First-principles data

Calculations on substitutional magnesium on the zinc site in ordered inverse spinel SnZn2O4 (space group P4122) (at the 4a Wyckoff position with 6 O nearest neighbours, average distance 2.13 Å) with DFT (r2SCAN) yield a Bader charge of the Mg atom (defect charge 0) of 1.75 e. With r2SCAN+rVV10, we obtain for a top Mg atom (originally bonded to 5 O) carrying 2 Cl and 1 N2H4 (the surface has 2 H on its O atoms) on bare MgO(100) (1.41 nm² cell) (remark: a state may be metastable) a Bader charge of the Mg atom of 1.72 e, a total Bader charge of the ligands of -1.83 e, an outward displacement of the Mg atom of 1.99 Å, a length of the Mg atom's shortest bond to the surface of 1.96 Å and a number of the Mg atom's remaining bonds to the surface of 1. With r2SCAN+rVV10, we obtain for interstitial Mg in Ge4SeS3 (space group P-1) (an ordered alloy) (remark: the guest may have taken a host atom's site) a Bader charge of the Mg atom (defect charge 0) of 1.63 e.